Simulation summary

* LaCoRhP2 in I-4m2: DFT-r2SCAN plasma frequency 3.40 eV, rms band velocity at the Fermi level 3.98 ×10⁵ m/s, bulk resistivity × electron mean free path 18.4 ×10⁻¹⁶ Ω m², smallest principal plasma frequency 3.39 eV, max. plasma freq. 3.43 eV, resistivity–mean free path product along the best axis 16.9 ×10⁻¹⁶ Ω m²
* AgAu2Zn6 in C2/m: DFT-r2SCAN plasma frequency 7.54 eV, rms band velocity at the Fermi level 11.0 ×10⁵ m/s, bulk resistivity × electron mean free path 10.1 ×10⁻¹⁶ Ω m², smallest principal plasma frequency 6.65 eV, max. plasma freq. 8.10 eV, resistivity–mean free path product along the best axis 9.28 ×10⁻¹⁶ Ω m²
* BaMg6Au3 in P21/m: DFT-r2SCAN plasma frequency 3.76 eV, rms band velocity at the Fermi level 5.42 ×10⁵ m/s, bulk resistivity × electron mean free path 20.4 ×10⁻¹⁶ Ω m², smallest principal plasma frequency 2.65 eV, max. plasma freq. 5.00 eV, resistivity–mean free path product along the best axis 12.4 ×10⁻¹⁶ Ω m²
* La2SnSe in Cmcm: r2SCAN+rVV10 plasma frequency 2.57 eV, rms band velocity at the Fermi level 3.46 ×10⁵ m/s, bulk resistivity × electron mean free path 29.3 ×10⁻¹⁶ Ω m², smallest principal plasma frequency 2.15 eV, max. plasma freq. 2.96 eV, resistivity–mean free path product along the best axis 22.6 ×10⁻¹⁶ Ω m²
* La2Au4Ga3Al in P-4m2: DFT-r2SCAN plasma frequency 4.90 eV, rms band velocity at the Fermi level 6.06 ×10⁵ m/s, bulk resistivity × electron mean free path 13.3 ×10⁻¹⁶ Ω m², smallest principal plasma frequency 4.05 eV, max. plasma freq. 5.28 eV, resistivity–mean free path product along the best axis 11.6 ×10⁻¹⁶ Ω m²
* Y2AlGe3 in Pnma: DFT-r2SCAN plasma frequency 2.88 eV, rms band velocity at the Fermi level 4.60 ×10⁵ m/s, bulk resistivity × electron mean free path 28.7 ×10⁻¹⁶ Ω m², smallest principal plasma frequency 1.97 eV, max. plasma freq. 4.03 eV, resistivity–mean free path product along the best axis 15.7 ×10⁻¹⁶ Ω m²
* CaPt2AlSi in I-4m2: DFT-r2SCAN plasma frequency 5.92 eV, rms band velocity at the Fermi level 7.64 ×10⁵ m/s, bulk resistivity × electron mean free path 11.0 ×10⁻¹⁶ Ω m², smallest principal plasma frequency 4.16 eV, max. plasma freq. 6.63 eV, resistivity–mean free path product along the best axis 8.82 ×10⁻¹⁶ Ω m²
* MgNiIn4 in Cmcm: DFT-r2SCAN plasma frequency 5.19 eV, rms band velocity at the Fermi level 8.17 ×10⁵ m/s, bulk resistivity × electron mean free path 15.9 ×10⁻¹⁶ Ω m², smallest principal plasma frequency 4.22 eV, max. plasma freq. 6.03 eV, resistivity–mean free path product along the best axis 12.6 ×10⁻¹⁶ Ω m²
* Mg2Rh5BeB2 in P4/mbm: DFT-r2SCAN plasma frequency 4.81 eV, rms band velocity at the Fermi level 6.09 ×10⁵ m/s, bulk resistivity × electron mean free path 13.4 ×10⁻¹⁶ Ω m², smallest principal plasma frequency 3.35 eV, max. plasma freq. 6.85 eV, resistivity–mean free path product along the best axis 6.70 ×10⁻¹⁶ Ω m²
* LaPt2Ge2 in P21/m: DFT-r2SCAN plasma frequency 4.40 eV, rms band velocity at the Fermi level 5.55 ×10⁵ m/s, bulk resistivity × electron mean free path 14.7 ×10⁻¹⁶ Ω m², smallest principal plasma frequency 2.15 eV, max. plasma freq. 5.25 eV, resistivity–mean free path product along the best axis 10.5 ×10⁻¹⁶ Ω m²
* Ca3Ni6SiB2 in R-3m: DFT-r2SCAN plasma frequency 2.96 eV, rms band velocity at the Fermi level 3.46 ×10⁵ m/s, bulk resistivity × electron mean free path 21.4 ×10⁻¹⁶ Ω m², smallest principal plasma frequency 2.28 eV, max. plasma freq. 4.00 eV, resistivity–mean free path product along the best axis 12.8 ×10⁻¹⁶ Ω m²
* CaMg3In2 in C2/m: DFT-r2SCAN plasma frequency 3.87 eV, rms band velocity at the Fermi level 6.35 ×10⁵ m/s, bulk resistivity × electron mean free path 22.2 ×10⁻¹⁶ Ω m², smallest principal plasma frequency 2.90 eV, max. plasma freq. 4.39 eV, resistivity–mean free path product along the best axis 18.7 ×10⁻¹⁶ Ω m²